Calculated properties

NbN (Fm-3m), under a constant hydrostatic pressure of 4 GPa, in tension along [111], other stresses relaxed, stress and strain counted from the hydrostatic state | r²SCAN (remark: in r2SCAN the structure is unstable, or nearly so, even before it's strained) | bond distance r_Nb–N (bond with the largest elongation, ε$_{tensile}$ = 42.5%) 2.437 Å | bond distance r_Nb–N (bond with the largest elongation, ε$_{tensile}$ = 45%) 2.459 Å | bond distance r_Nb–N (bond with the largest elongation, ε$_{tensile}$ = 47.5%) 2.481 Å | bond distance r_Nb–N (bond with the largest elongation, ε$_{tensile}$ = 50%) 2.503 Å | bond distance r_Nb–N (bond with the largest elongation, ε$_{tensile}$ = 52.5%) 2.526 Å | bond distance r_Nb–N (bond with the largest elongation, ε$_{tensile}$ = 55%) 2.549 Å